Computed values

Li2MgGe (No. 59) was studied in r²SCAN, where its volume equals 17.1 Å³ per atom.
Cs2NaCeI6 (No. 225) was studied in r²SCAN+rVV10, where its volume equals 46.5 Å³ per atom.